formula & symmetry & system & theory & remark & Eb,n (classical, CC diagram, q = -1 before capture) [eV] & Marcus barrier for conduction-band electron capture by the -1 charge state [eV] \\
\hline
monoclinic HfO2 & P21/c & interstitial Ti, net spin 1 μB at charge -1 and 0 μB at charge -2 & r²SCAN & one charge would lose its carrier to a band; such barriers missed their lab check, and real ones can be far lower & 0.18 & 0.17 \\